{"compound": "monoclinic cesium lithium nickel sulfide (Cs₄LiNi₅S₈)", "space_group": "No. 8", "system": "two solute atoms far from each other", "method": "MACE-MPA-0 (machine-learned potential)", "defect–defect interaction energy (negative if attractive) [eV]": -0.046}
{"compound": "orthorhombic yttrium tantalum selenide (YTa₇Se₄)", "space_group": "No. 38", "system": "middle dopant–dopant configuration", "method": "DFT-LDA", "remark": "doubtful: it includes the strain energy of another functional's geometry", "defect–defect interaction energy (negative if attractive) [eV]": 0.090}
{"compound": "triclinic GaAl₃B₄CN₇", "space_group": "No. 1", "system": "two solute atoms far from each other", "method": "PET-OMat-S+D3(BJ) (machine-learned potential)", "remark": "doubtful: the cells may differ in a second way, such as a distortion that only some of them made, so their differences needn't come from the stated change", "defect–defect interaction energy (negative if attractive) [eV]": -1.920}
{"compound": "orthorhombic Zr-Ir-Pt-Ag compound Zr₄IrPt₇Ag₄", "space_group": "No. 71", "system": "middle dopant–dopant configuration", "method": "r²SCAN+SOC", "remark": "doubtful: it includes the strain energy of another functional's geometry", "defect–defect interaction energy (negative if attractive) [eV]": 0.008}
{"compound": "monoclinic Nb-Li-Ga compound Nb₁₀LiGa₇", "space_group": "No. 8", "system": "two solute atoms far from each other", "method": "r²SCAN+SOC", "remark": "doubtful: it includes the strain energy of another functional's geometry", "defect–defect interaction energy (negative if attractive) [eV]": -1.054}
{"compound": "tetragonal Fe-Ir compound Fe₂₅Ir₂", "space_group": "No. 139", "system": "middle dopant–dopant configuration", "method": "HSE06 hybrid DFT", "remark": "doubtful: it includes the strain energy of another functional's geometry", "defect–defect interaction energy (negative if attractive) [eV]": 39.70}
{"compound": "monoclinic aluminum indium arsenide (AlIn₈As₉)", "space_group": "No. 8", "system": "near configuration", "method": "PET-OMAD-S (machine-learned potential)", "defect–defect interaction energy (negative if attractive) [eV]": -0.002}
{"compound": "triclinic cadmium gallium phosphide (Cd₄GaP₇)", "space_group": "No. 1", "system": "near configuration", "method": "HISS", "remark": "doubtful: it includes the strain energy of another functional's geometry", "defect–defect interaction energy (negative if attractive) [eV]": 0.059}
{"compound": "monoclinic magnesium nickel rhodium phosphide (Mg₅NiRh₅P)", "space_group": "No. 12", "system": "near configuration", "method": "mBEEF", "remark": "doubtful: it includes the strain energy of another functional's geometry", "defect–defect interaction energy (negative if attractive) [eV]": 0.117}
{"compound": "GaSn7Si6Ge10", "space_group": "P1", "system": "middle pair", "method": "PET-OMAD-S (machine-learned potential)", "defect–defect interaction energy (negative if attractive) [eV]": 0.157}
{"compound": "Mg6PSe5", "space_group": "Cm", "system": "close pair", "method": "HSE12", "remark": "doubtful: it includes the strain energy of another functional's geometry", "defect–defect interaction energy (negative if attractive) [eV]": -2.098}
{"compound": "triclinic mercury bismuth oxide (Hg₇BiO₈)", "space_group": "No. 1", "system": "middle dopant–dopant configuration", "method": "r2SCAN meta-GGA", "remark": "doubtful: it includes the strain energy of another functional's geometry", "defect–defect interaction energy (negative if attractive) [eV]": -0.716}
{"compound": "trigonal Ge₃Bi₁₀Se₂Te₂₁", "space_group": "No. 143", "system": "two solute atoms far from each other", "method": "GAM", "remark": "doubtful: it includes the strain energy of another functional's geometry", "defect–defect interaction energy (negative if attractive) [eV]": -0.283}
{"compound": "orthorhombic Sr₄Pd₆Cu₂SnSb₇", "space_group": "No. 44", "system": "two solute atoms far from each other", "method": "PET-OMat-S (machine-learned potential)", "remark": "doubtful: the cells may differ in a second way, such as a distortion that only some of them made, so their differences needn't come from the stated change", "defect–defect interaction energy (negative if attractive) [eV]": -0.003}
{"compound": "triclinic Ba₂ZnSi₂SO₆", "space_group": "No. 1", "system": "two solute atoms far from each other", "method": "r²SCAN+SOC", "defect–defect interaction energy (negative if attractive) [eV]": 0.458}
{"compound": "monoclinic Hf-Zn-Ga-Al compound Hf₄Zn₅GaAl₆", "space_group": "No. 8", "system": "two solute atoms far from each other", "method": "SOGGA", "remark": "doubtful: it includes the strain energy of another functional's geometry", "defect–defect interaction energy (negative if attractive) [eV]": 0.025}
{"compound": "monoclinic Bi₆O₃GeS₅", "space_group": "No. 8", "system": "near configuration", "method": "r²SCANh", "remark": "doubtful: it includes the strain energy of another functional's geometry", "defect–defect interaction energy (negative if attractive) [eV]": -1.235}
{"compound": "orthorhombic Mo₂Al₂B₇C", "space_group": "No. 42", "system": "two solute atoms far from each other", "method": "HISS", "remark": "doubtful: it includes the strain energy of another functional's geometry", "defect–defect interaction energy (negative if attractive) [eV]": -0.179}
{"compound": "triclinic Ba-Sr-Zn-Ga compound Ba₅SrZn₆Ga₂", "space_group": "No. 1", "system": "middle dopant–dopant configuration", "method": "r²SCAN+SOC", "remark": "doubtful: it includes the strain energy of another functional's geometry", "defect–defect interaction energy (negative if attractive) [eV]": -0.001}
{"compound": "monoclinic Hf₉Se₂S₁₆", "space_group": "No. 12", "system": "middle dopant–dopant configuration", "method": "rVV10", "defect–defect interaction energy (negative if attractive) [eV]": -0.013}
{"compound": "rhombohedral ruthenium lead boride (Ru₈PbB₉)", "space_group": "No. 160", "system": "two solute atoms far from each other", "method": "MACE-MPA-0 (machine-learned potential)", "remark": "doubtful: the cell, or its vacuum, may be too small for this result", "defect–defect interaction energy (negative if attractive) [eV]": 0.424}
{"compound": "Hg2B23P10As10Sb5", "space_group": "P1", "system": "close pair", "method": "DFT-LDA", "remark": "doubtful: it includes the strain energy of another functional's geometry", "defect–defect interaction energy (negative if attractive) [eV]": -1.920}
{"compound": "monoclinic Rh-Ir-Pt compound Rh₁₅Ir₂Pt₁₉", "space_group": "No. 8", "system": "near configuration", "method": "HSE06 hybrid DFT", "remark": "doubtful: it includes the strain energy of another functional's geometry", "defect–defect interaction energy (negative if attractive) [eV]": -0.088}
{"compound": "triclinic Y₆Li₂Cu₁₀Sn₃Ge₉", "space_group": "No. 1", "system": "near configuration", "method": "vdW-DF2", "remark": "doubtful: it includes the strain energy of another functional's geometry", "defect–defect interaction energy (negative if attractive) [eV]": -0.030}
{"compound": "rhombohedral sodium aluminum nitride (NaAl₁₁N₁₂)", "space_group": "No. 146", "system": "two solute atoms far from each other", "method": "r²SCAN+rVV10", "remark": "doubtful: it includes the strain energy of another functional's geometry", "defect–defect interaction energy (negative if attractive) [eV]": -1.336}
{"compound": "monoclinic Sr₄Pt₂Cu₆PbAs₇", "space_group": "No. 5", "system": "near configuration", "method": "HSE06 hybrid DFT", "remark": "doubtful: it includes the strain energy of another functional's geometry", "defect–defect interaction energy (negative if attractive) [eV]": -0.019}
{"compound": "triclinic Sc₅CNCl₇", "space_group": "No. 1", "system": "near configuration", "method": "MS-B86bl", "remark": "doubtful: it includes the strain energy of another functional's geometry", "defect–defect interaction energy (negative if attractive) [eV]": 0.193}
{"compound": "triclinic Rh₆Bi₃Te₈Se", "space_group": "No. 1", "system": "near configuration", "method": "SevenNet-l3i5 (machine-learned potential)", "remark": "doubtful", "defect–defect interaction energy (negative if attractive) [eV]": -0.022}
{"compound": "orthorhombic La₈SiSb₅Bi₂", "space_group": "No. 69", "system": "middle dopant–dopant configuration", "method": "MACE-MPA-0 (machine-learned potential)", "defect–defect interaction energy (negative if attractive) [eV]": 0.037}
{"compound": "LuGaB2O5N", "space_group": "P1", "system": "far pair", "method": "HISS", "remark": "doubtful: it includes the strain energy of another functional's geometry", "defect–defect interaction energy (negative if attractive) [eV]": -0.018}
{"compound": "triclinic Ca₄Ir₄SO₁₃", "space_group": "No. 1", "system": "middle dopant–dopant configuration", "method": "HSE06 hybrid DFT", "remark": "doubtful: it includes the strain energy of another functional's geometry", "defect–defect interaction energy (negative if attractive) [eV]": -1.136}
{"compound": "trigonal tantalum cadmium sulfide (Ta₅CdS₁₂)", "space_group": "No. 143", "system": "two solute atoms far from each other", "method": "r²SCAN+D3(BJ)", "remark": "doubtful: the cells may differ in a second way, such as a distortion that only some of them made, so their differences needn't come from the stated change", "defect–defect interaction energy (negative if attractive) [eV]": -1.129}